DFT results

Crystal & Symmetry & System & Method & Work function Φ [eV] & measured \\
\hline
SrNi2Ir3(30-31) surface & P6/mmm & nonmagnetic calculation & DFT-r2SCAN & 4.05 & - \\
LaN2(10-1) surface & C2/c & - & DFT-r2SCAN & 1.98 & - \\
Eu3InO(110) surface & Pm-3m & - & r2SCAN+rVV10 & 2.39 & - \\
CaHf3N4(100) surface & I4/mmm & - & r2SCAN+rVV10 & 1.80 & - \\
Mg4Al(017) surface & Immm & - & r2SCAN+rVV10 & 3.76 & - \\
La4N3(0001) surface & R-3m & - & rev-vdW-DF2 & 3.67 & - \\
Ba3O2Br(100) surface & P2_1/m & - & DFT-r2SCAN & 2.75 & - \\
CaCo2Si2(001) surface & I4/mmm & nonmagnetic calculation & r2SCAN+rVV10 & 2.07 & - \\
Th2Tl(332) surface & I4/mcm & - & DFT-PBEsol & 3.61 & - \\
Sc4GeN3(10-12) surface & P6_3/mmc & - & DFT-r2SCAN & 3.08 & - \\
Mg6GaSn2(110) surface & Immm & - & DFT-r2SCAN & 3.76 & - \\
L10 MnGa(110) surface & - & - & DFT-r2SCAN & 4.44 & - \\
Mo5B3(213) surface & I4/mcm & - & DFT-r2SCAN & 4.44 & - \\
ScAu2In(111) surface & Fm-3m & - & r2SCAN+rVV10 & 4.54 & - \\
Zr2V3Si4(10-2) surface & P2_1/c & - & DFT-r2SCAN & 3.52 & - \\
C54 TiSi2(101) surface & Fddd & - & DFT-PBEsol & 4.93 & TiSi2 (Fddd): work function = 4 eV \\
LaPdIn2 & Cmcm & (021) surface & DFT-r2SCAN & 3.41 & - \\
Fe2CoGe(021) surface & Pmmn & - & DFT-r2SCAN & 4.57 & - \\
Pd5Se4 & P21/c & (10-2) surface & r2SCAN+rVV10 & 5.39 & - \\
Nb3Zn3N(100) surface & Fd-3m & - & r2SCAN+rVV10 & 3.46 & - \\
LaMg6Ge2(112) surface & P4/mmm & - & DFT-r2SCAN & 3.90 & - \\
Ni7PdSi8(1-10) surface & P-1 & nonmagnetic calculation & DFT-r2SCAN & 4.50 & - \\
Mo3Rh(100) surface & Pm-3n & alternative termination & DFT-r2SCAN & 4.44 & - \\
TiCu2(010) surface & Cmcm & - & DFT-r2SCAN & 4.63 & - \\